Simulation summary

When an interstitial H atom in amorphous InGaSnZnO of composition In:Ga:Sn:Zn = 2:1:1:2 (realization no. 1 of the 145-atom cell, electron chemical potential at the CBM, atomic reference ½H$_2$) is calculated with DD-PBE0 (remark: a learned potential made the glass; not checked against measurements), the formation energy of the most favorable site in the +1 charge state is -0.81 eV, the lowest formation energy over sites at charge -1, considering only hydride configurations at -1 is 0.94 eV and the defect formation energy at the lowest-energy site (q = -1, OH beside two trapped electrons) is 0.28 eV.

When H interstitial in amorphous In-Hf-Zn-O (In:Hf:Zn = 3:1:2) (averaged across samples, E$_F$ at the CBM, relative to half the H$_2$ energy) is calculated with HISS (remark: a learned potential made the glass; not checked against measurements), the formation energy of the most favorable site in the +1 charge state is -0.60 eV and the lowest formation energy over sites at charge -1, considering only hydride configurations at -1 is -0.04 eV.

We ran r²SCAN on interstitial H in amorphous In-Mg oxide (In:Mg = 5:1) (145-atom sample no. 1, Fermi level at the conduction band minimum, against ½H2) (remark: a learned potential made the glass; not checked against measurements) and found that its formation energy of the most favorable site in the +1 charge state is -1.54 eV and its lowest formation energy over sites at charge -1, considering only hydride configurations at -1 is 1.11 eV.

We ran HSE06 (relaxed in HSE06) on H interstitial in amorphous In-Sn-Zn-O (In:Sn:Zn = 4:1:1) (realization no. 2 of the 150-atom cell, electron chemical potential at the CBM, atomic reference ½H$_2$) (remark: a learned potential made the glass; not checked against measurements; includes a lasting rearrangement of the glass) and found that its defect formation energy at the lowest-energy site (q = -1, OH beside two trapped electrons) is 0.52 eV.

We ran HSE on H_i defect in amorphous In-Sn oxide, cation ratio In:Sn = 9:1 (realization no. 2 of the 153-atom cell, electron chemical potential at the CBM, atomic reference ½H$_2$) (remark: a learned potential made the glass; not checked against measurements) and found that its formation energy of the most favorable site in the +1 charge state is -1.64 eV and its lowest formation energy over sites at charge -1, considering only hydride configurations at -1 is 1.13 eV.

When H interstitial defect in amorphous SnO$_2$ (realization no. 5 of the 156-atom cell, electron chemical potential at the CBM, atomic reference ½H$_2$) is calculated with HISS (remark: a learned potential made the glass; not checked against measurements; includes a lasting rearrangement of the glass), the defect formation energy at the lowest-energy site (q = -1, OH beside two trapped electrons) is -0.71 eV.

We ran DD-PBE0 on H interstitial in amorphous In-Sn-Zn-O (In:Sn:Zn = 1:1:1) (realization no. 1 of the 150-atom cell, electron chemical potential at the CBM, atomic reference ½H$_2$) (remark: a learned potential made the glass; not checked against measurements; includes a lasting rearrangement of the glass) and found that its defect formation energy at the lowest-energy site (q = -1, OH beside two trapped electrons) is 0.10 eV.

We ran HSE on H_i defect in amorphous Sn-Zn oxide, cation ratio Sn:Zn = 1:2 (realization no. 2 of the 154-atom cell, electron chemical potential at the CBM, atomic reference ½H$_2$) (remark: a learned potential made the glass; not checked against measurements; corrected for the glass's own relaxation) and found that its formation energy of the most favorable site in the +1 charge state is -1.27 eV.

We ran HISS on H interstitial in amorphous In-Ga-Zn-O (In:Ga:Zn = 3:2:1) (realization no. 8 of the 174-atom cell, electron chemical potential at the CBM, atomic reference ½H$_2$) (remark: a learned potential made the glass; not checked against measurements; includes a lasting rearrangement of the glass) and found that its defect formation energy at the lowest-energy site (q = -1, OH beside two trapped electrons) is -0.35 eV.

When H_i defect in amorphous In-Si oxide, cation ratio In:Si = 14:1 (averaged across samples, E$_F$ at the CBM, relative to half the H$_2$ energy) is calculated with DD-PBE0 (remark: a learned potential made the glass; not checked against measurements), the formation energy of the most favorable site in the +1 charge state is -1.23 eV and the lowest formation energy over sites at charge -1, considering only hydride configurations at -1 is 0.84 eV.

We ran DD-PBE0 on interstitial H in amorphous In-Al-Zn oxide (In:Al:Zn = 3:1:2) (154-atom sample no. 2, Fermi level at the conduction band minimum, against ½H2) (remark: a learned potential made the glass; not checked against measurements) and found that its formation energy of the most favorable site in the +1 charge state is -0.87 eV and its lowest formation energy over sites at charge -1, considering only hydride configurations at -1 is 0.21 eV.

We ran DD-PBE0 on H interstitial in amorphous In-Ga-Zn-O (In:Ga:Zn = 2:2:1) (realization no. 1 of the 168-atom cell, electron chemical potential at the CBM, atomic reference ½H$_2$) (remark: a learned potential made the glass; not checked against measurements) and found that its formation energy of the most favorable site in the +1 charge state is -0.72 eV and its defect formation energy at the lowest-energy site (q = -1, OH beside two trapped electrons) is 0.05 eV.

When H interstitial in amorphous In-Ga-Zn-O (In:Ga:Zn = 1:4:1) (realization no. 7 of the 174-atom cell, electron chemical potential at the CBM, atomic reference ½H$_2$) is calculated with DD-PBE0 (remark: a learned potential made the glass; not checked against measurements), the formation energy of the most favorable site in the +1 charge state is -0.26 eV.

When H_i defect in amorphous In-Si oxide, cation ratio In:Si = 5:1 (realization no. 1 of the 155-atom cell, electron chemical potential at the CBM, atomic reference ½H$_2$) is calculated with HISS (remark: a learned potential made the glass; not checked against measurements; includes a lasting rearrangement of the glass), the defect formation energy at the lowest-energy site (q = -1, OH beside two trapped electrons) is -0.25 eV.

When oxygen vacancy in amorphous indium–gallium–zinc oxide (In:Ga:Zn atomic ratio 2:1:1) (realization no. 1 of the 171-atom cell, electron chemical potential at the CBM, atomic reference ½O$_2$) is calculated with HISS (remark: a learned potential made the glass; not checked against measurements), the formation energy of the most favorable site in the +2 charge state is 2.89 eV.

We ran HISS on H_i defect in amorphous In-Ga oxide, cation ratio In:Ga = 2:1 (realization no. 1 of the 180-atom cell, electron chemical potential at the CBM, atomic reference ½H$_2$) (remark: a learned potential made the glass; not checked against measurements; includes a lasting rearrangement of the glass) and found that its defect formation energy at the lowest-energy site (q = -1, OH beside two trapped electrons) is -0.07 eV.

When H interstitial in amorphous In-Ga-Mg-O (In:Ga:Mg = 1:1:1) (realization no. 6 of the 154-atom cell, electron chemical potential at the CBM, atomic reference ½H$_2$) is calculated with HISS (remark: a learned potential made the glass; not checked against measurements), the formation energy of the most favorable site in the +1 charge state is -0.32 eV and the lowest formation energy over sites at charge -1, considering only hydride configurations at -1 is -0.18 eV.

We ran HISS on H interstitial in amorphous In-Ga-Zn-O (In:Ga:Zn = 5:1:3) (realization no. 1 of the 168-atom cell, electron chemical potential at the CBM, atomic reference ½H$_2$) (remark: a learned potential made the glass; not checked against measurements) and found that its lowest formation energy over sites at charge -1, considering only hydride configurations at -1 is 0.22 eV.

When H_i defect in amorphous In-Ti oxide, cation ratio In:Ti = 5:1 (averaged across samples, E$_F$ at the CBM, relative to half the H$_2$ energy) is calculated with HISS (remark: a learned potential made the glass; not checked against measurements; single trapped electrons weren't searched, and may be lower in hybrids), the formation energy of the most favorable site in the +1 charge state is -0.86 eV and the lowest formation energy over sites at charge -1, considering only hydride configurations at -1 is 0.25 eV.

When H_i defect in amorphous Sn-Zn oxide, cation ratio Sn:Zn = 1:1 (realization no. 1 of the 155-atom cell, electron chemical potential at the CBM, atomic reference ½H$_2$) is calculated with r²SCAN (remark: a learned potential made the glass; not checked against measurements; includes a lasting rearrangement of the glass), the defect formation energy at the lowest-energy site (q = -1, OH beside two trapped electrons) is -0.27 eV.

When H interstitial in amorphous In-Ga-Zn-O (In:Ga:Zn = 1:1:2) (realization no. 1 of the 162-atom cell, electron chemical potential at the CBM, atomic reference ½H$_2$) is calculated with DD-PBE0 (remark: a learned potential made the glass; not checked against measurements), the formation energy of the most favorable site in the +1 charge state is -0.77 eV.